Simulation summary

Pd3Rb2Se4 (#69) by PBEsol → cell volume per atom 26 Å3/atom
Ba2AuCu (Fm-3m) by SevenNet-l3i5 (machine-learned potential) → cell volume per atom 33 Å3/atom
GaIn6PAs6 (#160) by r2SCAN → cell volume per atom 27 Å3/atom
AlGaPAs (#160), uniaxially strained by -1% along [0001] by LDA → cell volume per atom 21 Å3/atom